Calculated properties

| Compound | Space group | Case | Method | Remark | Result |
|---|---|---|---|---|---|
| the reaction Ru(CH2CHCHCH2)(PhEt)* → Ru(cyclo[C(CH2CH2)CHCHCHCHCH])(CH2CHCHCH2)* + H* on Ru(10-15) precovered with 5.9 NH per nm² | - | 1.69 nm² cell, PhEt: ethylbenzene | RPBE//rev-vdW-DF2 | the barrier may be far too high, as the path may not begin at the reactant's lowest pose; the layer rearranges into a higher form than its reference, and a lower one may exist; the search may have missed a lower arrangement of the layer; it binds differently on the clean surface | energy of the transition state less that on the clean surface, both relative to the gas 2.42 eV |
| Co | Fm-3m | Sn solute atom at the (111) surface, tin coverage of one atom per 7.3 Å of step, on unreconstructed vicinal (332) with terraces of width 11.3 Å and close-packed B steps exposing triangular microfacets | RPBE on rescaled PBEsol geometries | the same calculation in r2SCAN+rVV10 missed its lab check | binding energy to the step (from its best terrace site to its best step site, positive if it gathers at steps) 0.38 eV; change in the step energy per length (on moving the Sn from the terrace to the step) -50 meV/Å; log10 of the ratio of its best step site's occupancy to its best terrace site's (dilute Boltzmann estimate at 25 °C) 6.4; log10 of the ratio of its best step site's occupancy to its best terrace site's (dilute Boltzmann estimate at 200 °C) 4.0; log10 of the ratio of its best step site's occupancy to its best terrace site's (dilute Boltzmann estimate at 400 °C) 2.8 |
| reaction Rh(acac)(cod)* → Rh(CH3C(O)CHC(CH2)O)(cod)* + H* on Rh(111) precovered with 5.7 CO per nm² | - | 1.57 nm² cell, acac: acetylacetonate, cod: 1,5-cyclooctadiene | RPBE//rev-vdW-DF2 | the reactant is unbound in this method, so this means little | activation barrier from the adsorbed reactant 0.61 eV |
| sublimation Sr2(iPr-guan)4(s) → Sr2(iPr-guan)4(g) | - | molecular crystal, SG P-1, 2 f.u./primitive cell | rev-vdW-DF2 | this method missed its lab check on differences between like compounds; this functional's sublimation energies depend on the pseudopotentials | static sublimation energy (no vibrations) 196.6 kJ/mol; sublimation enthalpy at 298 K (estimated as the static energy minus 2RT) 191.6 kJ/mol; energy to separate the crystal into unrelaxed molecules 212.9 kJ/mol; energy change of a free molecule on relaxing from its shape in the crystal -16.3 kJ/mol |
| RhSi | Pnma | vacancy-assisted Zr migration, at a Rh lattice site with a paired Rh vacancy, cell axes ordered b < a < c | optB86b-vdW on r2SCAN geometries | not checked against measurements; may not be converged with the cell's size; the host rearranges differently round the pair and the lone vacancy | solute-vacancy binding energy (positive if they attract) 0.40 eV |
| ZB InP | - | O-on-P substitution (O_P), charge +1, Td symmetry, local vibrational mode: the only one, 3-fold degenerate, in a phonon gap | PBEsol at r2SCAN's lattice | its lab check passed, but had no case like this | harmonic wavenumber (64-site cell, one k-point) 263 cm-1 |
| wurtzite GaN | P6_3mc | B-F pair (B_Ga–F_i), charge 0, C1 but nearly Cs symmetry, atom: the defect's B, with 1 F and 3 N as neighbours | DFT (r2SCAN) | - | on-site force constant (stiffest axis, with all other atoms held) 36.8 eV/Å²; on-site force constant (middle axis, with all other atoms held) 17.1 eV/Å²; on-site force constant (softest axis, with all other atoms held) 16.2 eV/Å² |
| subsurface interstitial F under the Ni-terminated δ-Ni2Si(100) surface | - | axes b < a < c, the most weakly bound atom of an adsorbed layer of 5.7 F atoms/nm² (3 per cell), with the others left on the surface, most stable site up to 2.15 Å deep | RPBE on rescaled rev-vdW-DF2 geometries | the same calculation in rev-vdW-DF2 missed its lab check on pure metals | energy relative to F on the surface 3.15 eV |